## L21 ScPd2Ga
r2SCAN+rVV10 results
ρ_calc: 8.64 g/cm³
decomposition energy ΔE_d (compound minus competing phases): -14 meV per atom
cohesion energy: 4.91 eV per atom
electronic density of states at the Fermi level N(E_F): 0.46 per eV per atom

## Na2ZnSiO4 [Pc]
r²SCAN results
ρ_calc: 3.39 g/cm³
decomposition energy ΔE_d (compound minus competing phases): -19 meV per atom
cohesion energy: 4.80 eV per atom
lab value: density 3.4 g/cm³ (single crystal)

## Heusler ScPt2Al
r²SCAN results
ρ_calc: 11.98 g/cm³
decomposition energy ΔE_d (compound minus competing phases): 80 meV per atom
cohesion energy: 5.93 eV per atom
electronic density of states at the Fermi level N(E_F): 0.42 per eV per atom

## tetragonal Ba1 Ge3 Sn1 [I4mm]
r²SCAN results
ρ_calc: 6.07 g/cm³
decomposition energy ΔE_d (compound minus competing phases): 148 meV per atom
cohesion energy: 3.64 eV per atom
electronic density of states at the Fermi level N(E_F): 0.39 per eV per atom